DFT results

| compound | symmetry | case | functional | remark | result |
|---|---|---|---|---|---|
| Ta2LiKO6 | R3 | - | r2SCAN | doubtful | harmonic mean of the directional hole effective masses 1.916 m_e |
| OsRbCsO4 | I-4 | - | LDA | doubtful | harmonic mean of the directional hole effective masses 9.107 m_e |
| SrMg5Se2S4 | C2 | - | SCAN+rVV10 | - | harmonic mean of the directional hole effective masses 0.539 m_e |
| BaHAt | P4/nmm | - | PBEsol | - | harmonic mean of the directional hole effective masses 0.536 m_e; G_Hill 16.06 GPa; VRH Young's modulus 40.15 GPa; c11 51.37 GPa; c12 21.34 GPa |
| GaAl2Co3Mn3Ta3 | Imm2 | - | r2SCAN | - | harmonic mean of the directional hole effective masses 0.578 m_e; G_Hill 141.4 GPa; VRH Young's modulus 352.1 GPa; alloy formation enthalpy from the F-43m parent compounds TaMnCoGa and TaMnCoAl -0.948 meV per atom; ν (Hill average) 0.244; longitudinal sound speed in the polycrystalline material 6.198 km/s |
| GaSiO3 | P-31m | - | r2SCAN | - | harmonic mean of the directional hole effective masses 1.120 m_e |
| MgHfO3 | R-3 | - | WC | doubtful | harmonic mean of the directional hole effective masses 2.074 m_e |
| GaInNa2Se4 | I-4 | - | r²SCAN+D3(BJ)-ATM+SOC | - | harmonic mean of the directional hole effective masses 0.544 m_e |
| C2N2H5Cl | Cmc21 | - | rVV10 | doubtful | harmonic mean of the directional hole effective masses 5.444 m_e |
| Al2Cu2Se2TeS | P1 | - | MS2 | - | harmonic mean of the directional hole effective masses 0.471 m_e |
| BaSrTi2O6 | P4mm | - | r²SCAN+rVV10 | doubtful | harmonic mean of the directional hole effective masses 1.181 m_e |
| Bi4Te4SeS | P2/m | - | r²SCAN+D3(BJ) | - | harmonic mean of the directional hole effective masses 0.193 m_e; G_Hill 18.38 GPa; VRH Young's modulus 45.65 GPa; alloy formation enthalpy from the R-3m parent compounds Bi2Te2Se and Bi2Te2S 2.284 meV per atom; ν (Hill average) 0.242 |
| ZrGe5N8 | I-4 | - | PBEsol | doubtful | harmonic mean of the directional hole effective masses 1.107 m_e |
| ZnMgHgBe3Te6 | Cm | - | PBEsol | - | harmonic mean of the directional hole effective masses 0.428 m_e; alloy formation enthalpy from the P3m1 parent compounds Be3HgZn2Te6 and Be3HgMg2Te6 3.490 meV per atom |
| LiCuIn4P2S4 | Pmn21 | - | r2SCAN | doubtful | harmonic mean of the directional hole effective masses 0.456 m_e |
| Al3As2Sb | Pmn21 | - | TASK | - | harmonic mean of the directional hole effective masses 0.316 m_e |
| HgMgS2 | Pmc21 | - | TASK | - | harmonic mean of the directional hole effective masses 0.735 m_e |
| Cd2Si2As3P | C2 | - | HSE06 | - | harmonic mean of the directional hole effective masses 0.206 m_e |
| Sn3GeSe4 | Cmc21 | - | LDA | - | harmonic mean of the directional hole effective masses 0.361 m_e |
| PbO (plumbous oxide) | Pnma | 2D slab, 2L | rev-vdW-DF2 | doubtful | harmonic mean of the directional hole effective masses 2.659 m_e |
| Al2CaSe4 | I422 | - | mTASK | doubtful | harmonic mean of the directional hole effective masses 1.069 m_e |
| NaSnF2Br | P21/m | - | r2SCAN | - | harmonic mean of the directional hole effective masses 1.262 m_e |
| Ca4K2RbCsSb4 | I4mm | - | r2SCAN | - | harmonic mean of the directional hole effective masses 2.546 m_e; alloy formation enthalpy from the P4mm parent compounds RbKCa2Sb2 and CsKCa2Sb2 0.482 meV per atom |
| ZnCa2O3 | Cmc21 | - | PBEsol | doubtful | harmonic mean of the directional hole effective masses 2.010 m_e |